Computed values

According to DFT (r2SCAN), SrSc2O2 (I4/mmm, No. 139) has a density of 3.24 g/cm³, an energy above competing phases of 110 meV/atom, a cohesive energy of 5.57 eV/atom and a states at Fermi level of 0.42 per eV per atom.

According to DFT (r2SCAN), Ca3LaHfTa3O14 (R-3m) has a density of 6.85 g/cm³, an energy above competing phases of -5 meV/atom and a cohesive energy of 7.11 eV/atom.

At the r2SCAN+rVV10 level, Hf3Te5 (C2/m, No. 12) shows a density of 7.18 g/cm³, an energy above competing phases of 55 meV/atom, a cohesive energy of 4.96 eV/atom and a states at Fermi level of 0.48 per eV per atom.

According to DFT (r2SCAN), Ca2La2O5 (P-1) has a density of 5.18 g/cm³ and a cohesive energy of 6.34 eV/atom.

At the DFT (r2SCAN) level, TiMoSi2 (P4/nmm, No. 129) shows a density of 5.79 g/cm³, an energy above competing phases of 209 meV/atom, a cohesive energy of 5.35 eV/atom and a states at Fermi level of 0.46 per eV per atom.

According to DFT (r2SCAN), Ce3EuErN5 (P-1) has a density of 8.47 g/cm³, an energy above competing phases of 14 meV/atom and a states at Fermi level of 0.81 per eV per atom.

At the r2SCAN+U+rVV10 level, CrSnF7 (Cmme, No. 67) shows a density of 4.89 g/cm³ and an energy above competing phases of 33 meV/atom.

According to DFT (r2SCAN), K8Os3TaNb4O24 (P4/mmm, No. 123) has a density of 6.10 g/cm³, an energy above competing phases of 6 meV/atom and a cohesive energy of 5.63 eV/atom.

According to r2SCAN+rVV10, TiRuS3 (P6322, No. 182) has a density of 4.86 g/cm³, an energy above competing phases of 150 meV/atom, a cohesive energy of 5.19 eV/atom and a states at Fermi level of 0.48 per eV per atom.

At the DFT (r2SCAN) level, ScZrTaN4 (P4122, No. 91) (NM calculation) shows a density of 6.95 g/cm³ and a cohesive energy of 6.90 eV/atom.

According to r2SCAN+rVV10, V3PdSb3 (P3112, No. 151) has a density of 7.66 g/cm³, a cohesive energy of 4.19 eV/atom and a states at Fermi level of 0.704 per eV per atom.

At the DFT (r2SCAN) level, bismuth oxide (Bi2O3) (Pnma, No. 62) shows a density of 8.40 g/cm³, an energy above competing phases of 35 meV/atom and a cohesive energy of 3.84 eV/atom. In the lab, Bi2O3 (P21/c) shows a cohesive energy of 1735.6 kJ/mol (298 K, enthalpy of atomisation at 298.15 K). In the lab, Bi2O3 (bismite, P21/c) shows a density of 9200 kg/m³, or 9.2 g/cm³ (298 K).

At the r2SCAN+rVV10 level, Li4ZrO3(O2) (C2/m) shows a density of 3.57 g/cm³, an energy above competing phases of 22 meV/atom and a cohesive energy of 5.06 eV/atom.

At the r2SCAN+U level, nickel orthotitanate (Ni2TiO4) (Cmmm, No. 65) shows a density of 5.17 g/cm³.

According to optB86b-vdW, Ra5Pb2Te4 (R-3m, No. 166) has a density of 6.98 g/cm³, an energy above competing phases of 6 meV/atom and a states at Fermi level of 0.06 per eV per atom.

At the DFT (r2SCAN) level, BaPdAl2O5 (C2) shows a density of 4.78 g/cm³, an energy above competing phases of 86 meV/atom and a cohesive energy of 5.69 eV/atom.